DFT results

crystal  symmetry  case  theory  remark  result
the gas-phase reaction Ti(NMe2)3(O2CH) → TiH(NMe2)3 + CO2  -  -  r2SCAN-D4//PBE0-D3(BJ)  not checked against measurements  298 K reaction enthalpy 160.6 kJ mol⁻¹
rutile-structured TiO2 with Ti-site Ge substitution (1 in 8 f.u.)  -  coherent (110) epitaxy on IrO2, film symmetry Cm, indexed on the ideal rutile cell with a ≤ b  PBEsol  the same calculation in r2SCAN+rVV10 missed its lab check; for one orientation of the dopants; the cell is polar, so this may be a frozen ferroelectric's response; r2SCAN+rVV10 missed a lab check of how strain shifts anatase's soft mode; undoped rutile TiO2 comes out much too soft  polar soft-mode frequency ω_SM along a 113 1/cm; soft TO mode frequency for E ∥ b 113 1/cm; wavenumber of the soft transverse optical phonon polarised along c 65 1/cm; soft-mode share of the a-axis lattice permittivity 0.13; relative weight of the soft mode in the phonon part of the permittivity (E ∥ b) 0.13; relative contribution of the soft mode to the lattice dielectric constant along c 0.56
isolated Au adatom on free-standing 1H-phase monolayer MoS2 with one S vacancy in the top surface, strained biaxially by +2% (tensile)  -  relaxed adsorption geometry, approach from above, periodic sheet of 80 atoms  r2SCAN+rVV10  -  E_HOMO vs. vacuum level on the side with the atom -5.16 eV; E_LUMO vs. vacuum level on the side with the atom -4.89 eV
the gas-phase insertion CoCl2 + SiH2 → Co(SiH2Cl)Cl  -  -  ωB97X-D3(BJ)  the bond is only partly broken in the product  Hirshfeld charge on Co in the product 0.33 e; Hirshfeld charge on Si in the product 0.19 e
the gas-phase dissociative ionization e⁻ + SnF2I → SnFI + F⁺ + 2 e⁻  -  -  PBE0-D3(BJ)//ωB97X-D3(BJ)  not checked against measurements  0 K thermochemical limit for the reaction 20.36 eV
gas-phase dissociation RhCp(CO)(PH3)⁺ → RhCp(CO) + PH3⁺  -  -  ωB97M-V//ωB97X-D3(BJ)  not checked against measurements; a ground state's spin is unsure  dissociation energy D_0 5.08 eV
zinc-blende BP  F-43m  point defect N_P, neutral defects at 1e20 cm⁻³  r2SCAN + T-matrix and Boltzmann transport  this method missed its lab check  LTC at room temperature with the defect modelled solely by its mass difference ΔM 379 W/mK; κ_L (300 K, defect IFC perturbation only) 403 W/mK
a-In–Ga–Zn–O with cation ratio In:Ga:Zn = 4:2:3  -  Zn atom (bonded to 4 O; 3.49 Å from the defect) at interstitial H (charge +1; as a hydroxyl; nearest metals Ga at 2.4 Å, In at 2.7 Å, Ga at 2.8 Å, In at 2.8 Å and In at 2.8 Å)  r2SCAN  not checked against measurements; a learned potential made the glass; without the cell's charged background, about 0.2 eV higher per unit of positive charge; with the core hole its sign may differ  Zn 1s BE shift (initial state only) vs. mean Zn BE of the defect-free film -0.25 eV; change in the atom's initial-state Zn 1s binding energy on introducing the defect 0.12 eV